At the r²SCAN ΔSCF on r²SCAN+rVV10 geometries level, a surface Mg atom (bonded to 5 O, and to O of the adsorbate; 0.1 Å above the adsorbate-free surface's top heavy atom) beside intact adsorbed AlMe2(OiPr) on clean MgO(100) (coverage 0.71 per nm²) (remark: its lab check passed, but had no case like this; its calibration, in a metal, may not carry over) shows a BE(Mg 2p3/2) relative to E_vac of the surface prior to adsorption (single-line experimental calibration) of 53.52 eV.
At the PBEsol ΔSCF on r²SCAN+rVV10 geometries level, a Mg atom (bonded to 3 C, and to 3 O of the surface) of intact adsorbed MgCp2 on clean monoclinic ZrO2(-111) surface (coverage 0.75 per nm²) (remark: its lab check passed, but had no case like this; partly dissociated, with a bond stretched by over 18%; its calibration, in a metal, may not carry over) shows a BE(Mg 2p3/2) relative to E_vac of the surface prior to adsorption (single-line experimental calibration) of 55.03 eV.